[DFT (r2SCAN)] YCu3O8Se2Cl [#59]: K/G = 2.66, P-wave velocity V_P = 5.43 km s⁻¹, shear-wave speed c_s = 2.71 km s⁻¹, Debye velocity = 3.05 km s⁻¹, Debye temperature T_D = 377 K, minimum lattice thermal conductivity = 1.0 W/m·K
[r²SCAN+rVV10] Tl3NpTe4 [Cmmm]: magnitude of the spin contribution to the neptunium magnetic moment in the presence of SOC = 3.46 Bohr magnetons
[DFT (r2SCAN)] NiAs-type MoN: DOS at the Fermi level = 0.45 per eV per atom
[DFT (r2SCAN)] PtNi3Zr2Si4 [#115]: mean imaginary dielectric constant ε₂ due to interband transitions at wavelengths of 800 to 2500 nm = 25
[DFT (r2SCAN)] In7Pt2Sc [#139]: dip position in the reflection spectrum = 650 nm, R at the reflectance dip = 59 %
[DFT (r2SCAN)] Zn4AuSr5 [#123]: DOS at the Fermi level = 0.68 per eV per atom
[r²SCAN+rVV10] NpPr3Rb4S8 [#166]: electron density-of-states effective mass = 0.47 m_e, N_c at room temperature = 8e+18 per cm³, ΔE to next CB (same spin) = 0.03 eV, exchange splitting between the conduction band minima of the two spin channels = 0.12 eV, hole mass = 2.4 m_e, density of states effective mass of holes = 2.8 m_e
[DFT (r2SCAN)] PdYBa2O6 [#225]: logarithmic derivative of the magnetic moment with respect to volume = 0.14, bulk modulus (K) = 140 GPa
[DFT (r2SCAN)] LaEr3S6 [P21/m]: bulk modulus B_0 = 78 GPa
[DFT (r2SCAN)] SnPd6Ti [#123]: formation energy = -0.6 eV/atom
[DFT (r2SCAN)] Mg3LaGe2 [#12]: elastic constant C11 = 82.3 GPa, elastic constant C12 = 42.9 GPa, elastic constant C13 = 40.1 GPa, elastic constant C22 = 114 GPa, elastic constant C23 = 32.4 GPa, elastic constant C33 = 99.7 GPa
[DFT (r2SCAN)] Na2MnZr2S6 [C2/m]: average atomic basin volume of sodium from Bader analysis = 9.3 Å3, average atomic basin volume of manganese from Bader analysis = 11.6 Å3, average atomic basin volume of zirconium from Bader analysis = 12.3 Å3, average atomic basin volume of sulfur from Bader analysis = 30.7 Å3